{"compound": "Ti2Ga3B", "space_group": "Imm2", "method": "MS0", "remark": "doubtful: it includes the strain energy of another functional's geometry", "energy of mixing from TiB2 and TiGa2 in the P6/mmm structure [meV/atom]": 326.5}